With r²SCAN+rVV10, we obtain for SnNbS2 [P21/c] (element: Sn) a range of the isomer shifts of ¹¹⁹Sn's sites of 0.00 mm/s and a quadrupole splitting of ¹¹⁹Sn of 0.90 mm/s.